{"formula": "gaseous Ti(NMe2)3(OSiH3)⁺", "case": "doublet, cation of: tris(dimethylamido)(siloxo)titanium", "xc": "ωB97X-D3(BJ)", "highest Hirshfeld spin population on one dimethylamido ligand": 0.91, "Hirshfeld spin population on the siloxo ligand": 0.00}